DFT results

Within rev-vdW-DF2, hydrogen transfer from adsorbed CH2NH2 to the N-terminated ε-TaN(10-11) surface to form adsorbed CH2NH (remark: this method missed its lab check) is found to have an energy barrier for the surface reaction from the adsorbed initial state of 0.90 eV.
gaseous WOBr (name: bromooxotungsten) was studied in CCSD(T)//ωB97X-D3(BJ) (remark: not checked against measurements; a ground state's spin is unsure), where its adiabatic EA equals 1.92 eV and its VDE of the anion equals 1.99 eV.
Within rev-vdW-DF2, Ir(cyclo[C(CH2)CHCHCHCH])(chd) adsorbed on Ir(111) (chd: 1,3-cyclohexadiene) (remark: this method missed its lab check) is found to have an E_f [reference phases: Ir(s), CH4(g), H2(g)] of 10.07 eV.
Within r2SCAN+rVV10, interstitial Cl (Cl(i)) in cubic InP in F-43m, cubic is found to have a closest chlorine–phosphorus distance, charge state +1 of 2.19 Å and a closest chlorine–indium distance, charge state -1 of 2.59 Å.
Within LAK on r2SCAN geometries, an O atom (bonded to 1 In and 3 Ga; 2.87 Å from the defect) at interstitial H (charge -1; as H on metal; nearest metals In at 1.9 Å, In at 1.9 Å, Ga at 2.7 Å, Ga at 2.8 Å and Ga at 3.3 Å) in non-crystalline In-Ga oxide of metal composition In:Ga = 1:2 (remark: such values missed their lab check; a learned potential made the glass; usually not the lowest form at this charge) is found to have a NQCC C_Q for ¹⁷O of 3.18 MHz.
Within CCSD(T)//ωB97X-D3(BJ), gaseous AlH2(OiPr) (name: dihydrido(isopropoxo)aluminium) (remark: not checked against measurements) is found to have a first vertical ionization energy of 10.49 eV, an adiabatic IP of 9.64 eV, an adiabatic EA of 0.15 eV and a VDE of the anion of 0.93 eV.
Within rev-vdW-DF2, O in place of one W atom in the top plane of the W(100) surface (O relaxes off the site) (remark: metastable, as the impurity lies lower away from the site) is found to have a vertical offset of O above the highest atoms of the clean substrate of 0.00 Å, a Δr(O) relative to the lattice site of 1.68 Å, a d_min(O–W) of 2.01 Å, a Bader net atomic charge Q(O) of -1.08 e and a greatest distance moved by a host atom of 0.41 Å.
Within transition-state theory on rev-vdW-DF2//r2SCAN+rVV10, the reaction AsH3(g) → AsH2* + H* (dissociative adsorption) at the two atoms of one dimer (bare Si and bare Si) on clean Si(001)-2×1, with one Sb atom in the nearest like top site that isn't bonded to the site (2.36 nm² cell) (remark: r2SCAN+rVV10 missed its lab check on barriers) is found to have a log10 of the rate coefficient in s⁻¹ for crossing the barrier out of the adsorbed state at 800 °C of 10.5 and a log10 of the rate coefficient in s⁻¹ for crossing the barrier out of the adsorbed state at 1000 °C of 10.9.